Simulation summary

crystal	system	theory	remark	result
In–P oxidation by HO2⁻(aq) in InP modeled as the In(OH)2(H2O)-PH2 cluster	extra explicit H2O: 3, etchant: 1 mol/L, reaction type: multistep oxidation	ωB97M-V/SMD//B3LYP-D4	this method missed its lab check; in ωB97M-V/SMD it lies below a neighboring minimum, so is no barrier from that side; includes the metal's uptake of water; the metal may hold too few waters	Gibbs energy of the second transition state relative to the separated reactants (In-O forms, 25 °C) -343.6 kJ/mol
the aqueous cleavage of the In-P bond of In(OH)2(H2O)-PH2 (a cluster model of InP) by acid hydrolysis with H3O⁺	6 further explicit waters, etchant at 1 mol/L, hydrolysis	ωB97M-V/C-PCM//B3LYP-D4	this method missed its lab check; no saddle was found, so a constrained structure stands in for it; includes the metal's uptake of water; the metal may hold too few waters	Gibbs energy of the second transition state relative to the separated reactants (In-P breaks, 25 °C) -16.7 kJ/mol
rupture of the Si-O bond of Si(OH)2-O in cyclic Si(OH)2O(SiH2O)3 by HF in water, Si(OH)2O(SiH2O)3 serving as a cluster model of SiO2	3 added explicit waters, c(etchant) = 1 mol/L, along the associative path	ωB97M-V/SMD//B3LYP-D4	this method missed its lab check; in ωB97M-V/SMD it lies below a neighboring minimum, so is no barrier from that side	Gibbs energy of the second transition state relative to the separated reactants (H transfer, 25 °C) 31.1 kJ/mol
cleavage of the Hf-O bond in HfF3-OSi(OH)3 (a model cluster for Hf silicate) by aqueous HF	3 additional explicit water molecules, 1 M etchant, pathway in which the metal first binds the incoming group	ωB97M-V/SMD//B3LYP-D4	this method missed its lab check; in ωB97M-V/SMD it lies below a neighboring minimum, so is no barrier from that side; includes the metal's uptake of water; the metal may hold too few waters; forms with a further bridge, which can be much lower, were left out	Gibbs energy of the second transition state relative to the separated reactants (H transfer, 25 °C) -88.4 kJ/mol
Sn–O bond rupture upon HF2⁻ attack on the Sn-silicate model compound Sn(OH)3-OSi(OH)3 in aqueous media	3 additional explicit water molecules, 1 M etchant, pathway in which the metal first binds the incoming group	r²SCAN-D4/SMD//B3LYP-D4	this method missed its lab check; includes the metal's uptake of water; the metal may hold too few waters; forms with a further bridge, which can be much lower, were left out	Gibbs energy of the second transition state relative to the separated reactants (Sn-F forms and 2 H transfers, 25 °C) -43.4 kJ/mol; Gibbs energy of the second intermediate relative to the separated reactants (with the bond whole and a new group other than water on the metal, 25 °C) -91.9 kJ/mol; Gibbs energy of the third transition state relative to the separated reactants (Sn-O breaks, 25 °C) -66.4 kJ/mol
acetic acid attack in water that cleaves the Zr–O bond of a Zr(OH)3-OZr(OH)3 cluster used to model ZrO2	3 additional explicit water molecules, 1 M etchant, pathway in which the metal first binds the incoming group	LC-ωPBE-D3(BJ)/SMD//B3LYP-D4	this method missed its lab check; in ωB97M-V/SMD it lies below a neighboring minimum, so is no barrier from that side; includes the metal's uptake of water; the metal may hold too few waters; forms with a further bridge, which can be much lower, were left out	Gibbs energy of the second transition state relative to the separated reactants (H transfer, 25 °C) -87.3 kJ/mol
reaction of the H2PO4⁻ anion with Si(CH2SiH3)(OH)2–NHSiH3 (model compound for SiCN) that cleaves the Si–N linkage in water	3 added explicit waters, c(etchant) = 1 mol/L, along the associative path	PBE0-D3(BJ)/SMD//B3LYP-D4	this method missed its lab check; in ωB97M-V/SMD it lies below a neighboring minimum, so is no barrier from that side	Gibbs energy of the second transition state relative to the separated reactants (Si-N breaks, 25 °C) 10.4 kJ/mol
F⁻ attack on a SiH(GeH3)2-OH cluster representing SiGe with Si–O bond rupture in aqueous medium	3 added explicit waters, c(etchant) = 1 mol/L, along the associative path	r²SCAN-D4/SMD//B3LYP-D4	this method missed its lab check; in ωB97M-V/SMD it lies below a neighboring minimum, so is no barrier from that side	Gibbs energy of the second transition state relative to the separated reactants (Si-O breaks and 2 H transfers, 25 °C) 78.5 kJ/mol